First-principles data

Crystal  System  Method  Remark  Result
hydroxylated (101) surface of α-cristobalite SiO2, 4.9 OH nm⁻², all single silanols  reaction O-SiMe2(NMe2)* + OH → O-SiMe2(NMeCH2)* + H2O (hydrogen abstraction by a radical; following O-H* + SiMe2(NMe2)2 → O-SiMe2(NMe2)* + HNMe2; the grafted Si is bonded to one O of the surface), 1.63 nm² simulation cell  HSE06-D3(BJ)//r2SCAN+rVV10  not checked against measurements; no saddle was found  energetic span δE, max(Ej − Ei) with state j after state i, desorption included 0.24 eV
outward diffusion of H at the Rh(111) surface  1.8 H atoms/nm², from its most stable site up to 2.15 Å deep to that on the surface  rev-vdW-DF2  -  overall barrier height excluding zero-point energy 0.03 eV; change in the energy barrier on including zero-point energy 0.02 eV; frequency prefactor evaluated at 300 °C 8.2e+12 s⁻¹
Si(111) with a full layer of Cl, one on each top Si atom  etch step (*Si)SiCl3 + *Si-Cl → *Si-*Si + SiCl4(g), where the two that stay were already bonded before the step (SiCl4 leaving, with a neighbour's Cl; once the site has reacted with 2 HCl), in-plane supercell area: 1.15 nm2  RPBE//r2SCAN+rVV10  r2SCAN+rVV10 missed its lab check on barriers; a better way to the gas may need less; includes the strain of a crowded layer  highest overall barrier between any state and a later state, with the desorption step counted 0.14 eV
α-AlF3(01-12) with one extra AlF3 formula unit  ligand transfer F* + SiCl4 → Cl* + SiFCl3, which hands Cl to the added Al atom (originally bonded to 5 F), in-plane supercell area: 1.92 nm2  r2SCAN+rVV10  this method missed its lab check on barriers; a higher saddle may lie on the way; the barrier may be largely the molecule's release from another site; the product has a lower form  highest overall barrier between any state and a later state, with the desorption step counted 1.43 eV